DFT results

Compound	Space group	System	Functional	Remark	Result
orthorhombic Ag4 As1 Bi1 K2	Pmm2	-	DFT (r2SCAN)	-	min. optical phonon freq. at Γ (imag. as negative) 40.57 1/cm
Ag3TaS3Se	R3m	-	DFT (r2SCAN)	-	min. optical phonon freq. at Γ (imag. as negative) 38.55 1/cm; average lattice thermal conductivity at 300 K 1.935 W/(m·K); basal-plane (⊥ c) lattice thermal conductivity at T = 300 K 1.882 W/(m·K); lattice thermal conductivity in the c direction at 300 K 2.043 W/(m·K); average κ_L at 300 K (isotopically pure) 1.939 W/(m·K)
tetragonal Au4 O3	I41/amd	-	DFT-PBEsol	-	D(E) averaged from about 0.4 eV below to about 0.4 eV above E_F 0.350 states/eV per atom
rhombohedral Co2 Fe1 La1	R-3m	-	DFT-PBEsol	without LO-TO splitting	highest optical phonon frequency at Γ 270 1/cm
Mg2AgAlSe4	I-42m	+1.6% biaxial strain in the (001) plane	DFT (r2SCAN)	-	E_strain 1.917 meV atom⁻¹; average in-plane stress (tensile positive) 0.739 GPa
orthorhombic Cd1 S1 Se2 Sn3 Te1	Amm2	-	r²SCAN+rVV10+SOC	-	D(E) averaged from about 0.2 eV below to about 0.2 eV above E_F 0.084 states/eV per atom
hexagonal N3 Nb1 Ta1 V1	P-6	-	SevenNet-0 (machine-learned potential)	-	second-order elastic constant C44 69.74 GPa; ν_VRH 0.400; longitudinal wave velocity of the polycrystalline aggregate 5.973 km/s; transverse sound velocity v_t of the polycrystalline aggregate 2.443 km/s; elastic Debye temperature θ_D 370.6 K
tetragonal ordered Hf0.5Zr0.5Si0.5Ge0.5O4	I-4m2	-	DSH	-	theoretical energy band gap 8.18 eV
Al2B3N5	R3m	at 10 GPa	PET-OMat-S (machine-learned potential)	-	average lattice thermal conductivity at 300 K 108.5 W/(m·K); basal-plane (⊥ c) lattice thermal conductivity at T = 300 K 130.6 W/(m·K); average κ_L at 300 K (isotopically pure) 114.4 W/(m·K)
trigonal Al2 Ba1 Ge2 O8	P-3	-	DFT (r2SCAN)	-	theoretical energy band gap 4.72 eV
TiRhAl5	P4/mmm	-	DFT (r2SCAN)	-	ΔH_f -0.61 eV atom⁻¹
trigonal Ca1 Ga2 Mg1 Pd2	P-3m1	-	PET-OMAD-S (machine-learned potential)	without LO-TO splitting	highest optical phonon frequency at Γ 264 1/cm
monoclinic ordered InOI0.75Br0.25	Cm	-	HSE06+D3(BJ)	-	theoretical energy band gap 1.97 eV
MgCu2SiS4	I-42m	+0.75% biaxial strain in the (001) plane	r²SCAN+D3(BJ)	without LO-TO splitting	highest optical phonon frequency at Γ 508 1/cm
tetragonal Ga1 Ni1 Ti2	P4/mmm	-	hybrid DFT (HSE06)	without LO-TO splitting	highest optical phonon frequency at Γ 230 1/cm
rhombohedral Ca1 Li2 Na2 P2	R-3m	-	DFT (r2SCAN)	doubtful	directionally averaged hole effective mass (harmonic mean) 0.461 m0